Calculated properties

crystal  space group  system  theory  remark  result  observed
tetragonal CrRb₂F₅  P4/mmm  +4.5% isotropic strain within the (001) plane  DFT-LDA  -  maximum spin magnetic moment on a single atom 2.927 Bohr magnetons  -
orthorhombic AgNiC₄N₄  Cmcm  -  r2SCAN+D3(BJ)  doubtful: two programs disagree under rVV10  maximum spin magnetic moment on a single atom 0.564 Bohr magnetons  -
tetragonal FeLuNO  P4/mmm  -  r2SCAN+rVV10  -  maximum spin magnetic moment on a single atom 3.512 Bohr magnetons  -
monoclinic CuCl₃  C2/m  -2.4% [001] uniaxial strain  PBEsol+D3(BJ)  -  maximum spin magnetic moment on a single atom 0.001 Bohr magnetons  -
monoclinic Al₂NiS₄  C2/m  same cell size and shape as NiGa₂S₄  BEEF-vdW  -  maximum spin magnetic moment on a single atom 1.257 Bohr magnetons  -
orthorhombic Pt₃CoO₆  Cmmm  pressurized to 8 GPa  AM05+U+SOC  not the ground state  maximum spin magnetic moment on a single atom 2.768 Bohr magnetons; largest single-atom μ_orb (magnitude) 0.249 Bohr magnetons  -
rhombohedral VBaO₂  R3̄m  -  HSE06 hybrid DFT  not the ground state  maximum spin magnetic moment on a single atom 2.398 Bohr magnetons  -
monoclinic CoFBr  P2₁/m  same cell size and shape as CoFCl  HSE06 hybrid DFT  -  maximum spin magnetic moment on a single atom 2.708 Bohr magnetons  -
rhombohedral MoLi₂NaF₆  R3̄  -  PBEsol+SOC  -  maximum spin magnetic moment on a single atom 2.534 Bohr magnetons; largest single-atom μ_orb (magnitude) 0.070 Bohr magnetons  -
rhombohedral AlCoIrTa  R3m  -  PBEsol+SOC  -  maximum spin magnetic moment on a single atom 1.291 Bohr magnetons; largest single-atom μ_orb (magnitude) 0.058 Bohr magnetons  -
monoclinic RuRb₄O₄  C2/m  -  PBEsol+SOC  -  maximum spin magnetic moment on a single atom 1.231 Bohr magnetons; largest single-atom μ_orb (magnitude) 0.035 Bohr magnetons  -
YMoO3  Pnma  -  r2SCAN meta-GGA  not the ground state  maximum spin magnetic moment on a single atom 1.911 Bohr magnetons  -
zincblende manganese monotelluride  -  -  TPSS  not the ground state  maximum spin magnetic moment on a single atom 4.361 Bohr magnetons  MnTe (NiAs type, P63/mmc): ordered moment = 5 μB (for Mn)
trigonal InVAsF₆  P3  same cell size and shape as VInSbF₆  DFT (PBEsol)  -  maximum spin magnetic moment on a single atom 2.237 Bohr magnetons  -
ZnCrF6  R-3  -2.4% uniaxial strain along [0001]  r2SCAN meta-GGA  -  maximum spin magnetic moment on a single atom 1.730 Bohr magnetons; strain energy per atom 1.500 meV per atom; σ_uniaxial (tensile > 0) -1.624 GPa  -
monoclinic V₂MgTe₄  C2/m  -  HSE12  -  maximum spin magnetic moment on a single atom 2.278 Bohr magnetons  -